Calculated properties

LDA predicts that a (100)-oriented Cd4ZnS3Se2 surface (Imm2, No. 44) (4.1 Å thick film) has a surface energy of 0.42 J/m2.
SevenNet-0 (machine-learned potential) gives the (010) surface of GaAlAsP (Cm) (17.7 Å film) a surface energy of 0.67 J/m2.
EAM (force field) gives a (100)-oriented AgCu2Al3 surface (C2, No. 5) (4.5 Å thick film) a surface energy of 1.18 J/m2.
PET-OMAD-S (machine-learned potential) predicts that a (110)-oriented Li2GaPTe surface (P4/mmm, No. 123) (5.0 Å thick film) has a surface energy of 0.35 J/m2.
EAM (force field) gives a (111)-oriented L12 TaCo3 surface (8.4 Å thick film) a surface energy of 2.06 J/m2.
PBE+D3(BJ) predicts that the (001) surface of rock-salt AlAs (Fm-3m) (13.3 Å film) (remark: doubtful: it includes the strain energy of another functional's geometry) has a surface energy of 0.75 J/m2.
r2SCAN+rVV10 gives a (100)-oriented IrPtSi2 surface (Pmn2_1, No. 31) (7.1 Å thick film) (remark: doubtful: it includes the strain energy of another functional's geometry) a surface energy of 2.39 J/m2.
PET-OMAD-S (machine-learned potential) gives the (001) surface of rock-salt CaS (Fm-3m) (8.5 Å film) a surface energy of 0.47 J/m2.
LDA gives a (100)-oriented MnP-type nickel monosilicide surface (Pnma, No. 62) (10.2 Å thick film) (remark: doubtful: it includes the strain energy of another functional's geometry) a surface energy of 2.57 J/m2.
PBEsol predicts that a (10-10)-oriented Ni2In3 surface (P-3m1, No. 164) (3.8 Å thick film) has a surface energy of 1.41 J/m2.
r2SCAN gives the (110) face of magnesium chromate(VI) (I4_1/amd, No. 141) (9.4 Å thick film) (remark: doubtful) a surface energy of 0.69 J/m2.
AM05 gives a (010)-oriented AlGaAs2 surface (Cm, No. 8) (9.9 Å thick film) (remark: doubtful: it includes the strain energy of another functional's geometry) a surface energy of 0.63 J/m2.
PBEsol gives a (110)-oriented full-Heusler NbFe2Al surface (Fm-3m, No. 225) (10.5 Å thick film) (remark: doubtful: it includes the strain energy of another functional's geometry) a surface energy of 2.92 J/m2.
PET-OMat-S (machine-learned potential) gives the (010) surface of PtNiSi2 (Pmn21) (10.8 Å film) a surface energy of 1.59 J/m2.
revPBE gives a (001)-oriented FeB-type hafnium monosilicide surface (13.1 Å thick film) (remark: doubtful: it includes the strain energy of another functional's geometry) a surface energy of 2.20 J/m2.
MACE-MPA-0 (machine-learned potential) gives a (11-20)-oriented NiAgIn surface (P3m1, No. 156) (8.9 Å thick film) a surface energy of 0.76 J/m2.
PBE gives a (010)-oriented B4N3P surface (Cm, No. 8) (6.8 Å thick film) a surface energy of 0.97 J/m2.
r2SCAN gives the (110) surface of zinc-blende GaP (F-43m) (7.7 Å film) (remark: doubtful: it includes the strain energy of another functional's geometry) a surface energy of 0.91 J/m2. In the lab, it shows a surface energy of 1.5 J/m² (single crystal, (110) face, indentation bend fracture).
MEAM (force field) predicts that the (10-10) surface of wurtzite AlN (P63mc) (8.0 Å film) has a surface energy of 1.61 J/m2.
Buckingham (force field) predicts that the (001) face of titanium(IV) oxide(B) (19.0 Å thick film) has a surface energy of 1.04 J/m2. In experiments on TiO2 (rutile, P42/mnm), the mean surface energy is 2.2 J/m² (anhydrous surface).
r2SCAN predicts that a (110)-oriented InSn surface (P4/mmm, No. 123) (11.7 Å thick film) has a surface energy of 0.44 J/m2.
PET-OMat-S (machine-learned potential) predicts that a (11-20)-oriented In2AlP3 surface (P3m1, No. 156) (4.1 Å thick film) has a surface energy of 0.52 J/m2.
LDA predicts that a (110)-oriented RhAl3 surface (P4/mmm, No. 123) (8.0 Å thick film) (remark: doubtful: it includes the strain energy of another functional's geometry) has a surface energy of 1.69 J/m2.
PBE gives a (11-20)-oriented Pb2SeTe surface (R-3m, No. 166) (4.4 Å thick film) (remark: doubtful: it includes the strain energy of another functional's geometry) a surface energy of 0.16 J/m2.
PET-OMat-S (machine-learned potential) gives a (11-20)-oriented InAlPSb surface (R3m, No. 160) (4.3 Å thick film) a surface energy of 0.43 J/m2.
r2SCAN predicts that the (001) surface of orthorhombic BaCl2 (Pnma) (4.7 Å film) has a surface energy of 0.21 J/m2.
PET-OMAD-S (machine-learned potential) predicts that a (11-20)-oriented w-boron nitride surface (P6_3mc, No. 186) (3.8 Å thick film) has a surface energy of 2.70 J/m2.
PET-OMat-S (machine-learned potential) gives a (110)-oriented niobium monophosphide surface (I4_1md, No. 109) (12.9 Å thick film) a surface energy of 2.14 J/m2.
PBE+D3(BJ) gives a (001)-oriented rubidium fluorosulfite surface (P2_1/m, No. 11) (13.6 Å thick film) (remark: doubtful: it includes the strain energy of another functional's geometry) a surface energy of 0.17 J/m2.
PET-OMat-S (machine-learned potential) predicts that a (11-20)-oriented Ru2RhCo2 surface (R3m, No. 160) (7.8 Å thick film) has a surface energy of 2.43 J/m2.
PET-OMat-S (machine-learned potential) predicts that a (010)-oriented Co2Si-type dinickel germanide surface (3.8 Å thick film) has a surface energy of 1.52 J/m2.
PBEsol predicts that a (11-20)-oriented RuNi surface (R-3m, No. 166) (7.8 Å thick film) has a surface energy of 2.94 J/m2.